Simulation summary

MgBeSi2N4(010) surface (Pc) by r2SCAN+rVV10 → E_vac − E_VBM 4.97 eV